Computed values

beta-Ga₂O₃, substitutional Zn impurity at the Ga site complexed with a substitutional Al impurity at the Ga site, charge +1, spin 1, on the Ga site with 4 O at a mean 1.84 Å and the Ga site with 6 O at a mean 2.00 Å, about C1 symmetry, nucleus: O with 3 Ga at 1.87 to 2.03 Å, 3.91 Å from the atom with the most spin
functional: r²SCAN on HSE06 geometries
CQ(¹⁷O): 0.87 MHz
integrated spin magnetization in the atom's Voronoi volume: 0.264 electrons

monoclinic HfO₂ (#14), substitutional Sr impurity at the Hf site complexed with a substitutional Nb impurity at the Hf site, charge 0, spin 1/2, about C1 symmetry, nucleus: O with 1 O at 2.08 Å and 4 Hf at 2.19 to 2.46 Å, 2.08 Å from the atom with the most spin
functional: r²SCAN on HSE06 geometries
remark: this charge is never the stable one
CQ(¹⁷O): -6.19 MHz
integrated spin magnetization in the atom's Voronoi volume: 0.416 electrons

HfZrO4 (Pc), Sc on Hf's site next to Y on Zr's site, polar orthorhombic phase, Hf and Zr in alternate (001) planes, charge -1, spin 1/2, about C1 symmetry, nucleus: O with 1 Hf at 2.04 Å, 1 Sc at 2.16 Å and 1 Zr at 2.16 Å, 2.73 Å from the atom with the most spin
functional: DD-PBE0 on HSE06 geometries
remark: this charge is never the stable one; the sign means little, as η is near 1
CQ(¹⁷O): 0.77 MHz

MgO (Fm-3m), Ti on Mg's site next to a vacancy of Mg, charge -1, spin 1/2, about Cs symmetry, nucleus: O with 5 Mg at 2.11 to 2.16 Å and 1 Ti at 2.14 Å, 2.14 Å from the atom with the most spin
functional: r²SCAN on HSE06 geometries
CQ(¹⁷O): -0.64 MHz
integrated spin magnetization in the atom's Voronoi volume: 0.004 electrons

monoclinic ZrO2 (P21/c), Nb on Zr's site next to Sr on Zr's site, charge -2, spin 1/2, about C1 symmetry, nucleus: O with 1 Nb at 2.04 Å and 2 Zr at 2.08 to 2.14 Å, 2.04 Å from the atom with the most spin
functional: r²SCAN on HSE06 geometries
CQ(¹⁷O): -1.55 MHz
integrated spin magnetization in the atom's Voronoi volume: 0.032 electrons

HfSiO4 (I41/amd), La on Hf's site next to a vacancy of O, charge +2, spin 1/2, about C1 symmetry, nucleus: O with 1 Si at 1.65 Å and 2 Hf at 2.10 to 2.88 Å, with the most spin
functional: r²SCAN on HSE06 geometries
remark: the defect's images may have set the spin's place
CQ(¹⁷O): -8.08 MHz
integrated spin magnetization in the atom's Voronoi volume: 0.509 electrons

theta-Al2O3 (C2/m), Mg on Al's site next to Mg on Al's site, charge +1, spin 3/2, on the Al site with 4 O at a mean 1.77 Å and the Al site with 6 O at a mean 1.93 Å, about C1 symmetry, nucleus: O with 2 Al at 1.82 to 1.92 Å and 1 Mg at 1.93 Å, 3.1 Å from the atom with the most spin
functional: r²SCAN on HSE06 geometries
CQ(¹⁷O): -8.25 MHz
integrated spin magnetization in the atom's Voronoi volume: 0.559 electrons

α-quartz SiO₂, Na interstitial defect complexed with a substitutional C impurity at the O site, charge 0, spin 1/2, about C1 symmetry, nucleus: O with 2 Si at 1.60 Å, 2.79 Å from the atom with the most spin
functional: r²SCAN on HSE06 geometries
CQ(¹⁷O): -5.51 MHz
integrated spin magnetization in the atom's Voronoi volume: 0.020 electrons

α-quartz GeO2 (P3121), F on O's site next to a vacancy of Ge, charge 0, spin 1/2, about C1 symmetry, nucleus: O with 2 Ge at 1.74 to 1.75 Å, 2.88 Å from the atom with the most spin
functional: r²SCAN on HSE06 geometries
CQ(¹⁷O): -7.29 MHz
integrated spin magnetization in the atom's Voronoi volume: 0.017 electrons